## K2Tl3 [I4/mmm]
AM05 results
remark: doubtful: it includes the strain energy of another functional's geometry
heat of formation: -0.05 eV/atom

## monoclinic PtPdV6Si4 [Pm], -3% uniaxial strain along [010], other dimensions held
HSE results
near-Fermi-level density of states (DOS, window half-width ≈ 0.4 eV): 0.413 states/eV per atom
energy difference ΔE with respect to the unstrained lattice: 12.55 meV/atom
σ (uniaxial, tension positive): -10.27 GPa

## hexagonal Ti2CrN [P63/mmc]
GGA-PBEsol results
atomic volume: 12.0 Å³/atom

## orthorhombic Pb4SnSe2Te3 [Imm2]
GGA-PBEsol results
atomic volume: 31.0 Å³/atom

## rhombohedral La4Ti3O12 [R-3], -0.8% biaxial strain in the (0001) plane
r²SCAN results
a: 5.521 Å
c-axis length: 26.37 Å
volumetric mass density: 6.378 g/cm³
mean nearest-neighbour distance: 2.017 Å
shortest Ti–neighbor distance in the first coordination shell: 1.865 Å
maximum first-shell bond length around titanium: 2.085 Å
experiment: unstrained La4Ti3O12 (12R, R-3): a = 5.551, c = 26.178 Å

## tetragonal Hg2GeTe4 [I-42m]
PET-OMAD-S (machine-learned potential) results
K0: 22 GPa

## hexagonal Hf2TlC [P63/mmc]
LDA results
near-Fermi-level density of states (DOS, window half-width ≈ 0.2 eV): 0.255 states/eV per atom

## orthorhombic FePt5 [Cmmm], spins alternating (010) planes
GGA-PBEsol results
near-Fermi-level density of states (DOS, window half-width ≈ 0.4 eV): 1.037 states/eV per atom
max. atomic spin moment ms: 3.206 μB
energy difference E − E(FM start): -0.06 meV per Fe atom

## monoclinic Ag2CdGeS3Te [Pc]
HSE results
heat of formation: -0.37 eV/atom

## cubic VMnFeSn [F-43m]
GGA-PBEsol results
second-order elastic constant C44: 100.6 GPa
νH: 0.301
isotropic aggregate VP: 6.323 km s⁻¹
transverse acoustic velocity vT in polycrystalline form: 3.372 km s⁻¹
Debye temperature (elastic): 478.7 K

## trigonal Ga3AlPAs3 [P3m1]
r²SCAN results
computed direct band gap: 1.276 eV

## trigonal Li2Ti7Nb6O30 [P3], -1.5% uniaxial strain along [1-100]
r²SCAN results
remark: doubtful: the cell isn't fully relaxed
effective mass of electrons: 2.09 m0

## cubic NbCu3 [Fm-3m]
HSE results
near-Fermi-level density of states (DOS, window half-width ≈ 0.2 eV): 0.219 states/eV per atom
average Fermi velocity: 5.763 10⁵ m/s

## tetragonal SrCaMo2O8 [I-4]
r2SCAN50 results
computed direct band gap: 8.300 eV
50th-percentile optical transition energy: 12.82 eV

## trigonal Mg2Hg6S5Se3 [P3m1], -2.4% biaxial strain in the (11-20) plane
r²SCAN results
a: 4.181 Å
c-axis length: 26.79 Å
volumetric mass density: 6.586 g/cm³
mean nearest-neighbour distance: 2.533 Å
shortest Se–neighbor distance in the first coordination shell: 2.543 Å
maximum first-shell bond length around selenium: 2.666 Å

## trigonal Cu7Ag2 [P-31m]
r²SCAN results
heat of formation: 0.10 eV/atom